First-principles data

DFT-r2SCAN run on amorphous InGaO_x with In/Ga = 1/1 (atomic ratio) (remark: a learned potential made the glass) finished: share of linked metal-oxygen polyhedra that share a corner = 78 %, share of linked metal-oxygen polyhedra that share an edge = 21 %, share of linked metal-oxygen polyhedra that share a face = 1 %
DFT-r2SCAN run on amorphous GaZnO_x with Ga/Zn = 5/1 (atomic ratio) (remark: a learned potential made the glass) finished: share of linked metal-oxygen polyhedra that share a corner = 88 %, share of linked metal-oxygen polyhedra that share an edge = 12 %, share of linked metal-oxygen polyhedra that share a face = 0 %